Formula	Space group	Theory	Minimum magnesium–rhodium bond distance d_min [Å]	Minimum europium–rhodium bond distance d_min [Å]
hexagonal EuMgRh	P-62m	r2SCAN	2.76	3.04